Computed values

orthorhombic CsRbAs3 [Fmmm, orthorhombic], point defect Sr_Cs, site fraction 1/6 | MS0 (remark: doubtful: it includes the strain energy of another functional's geometry) | ΔE_sub 0.53 eV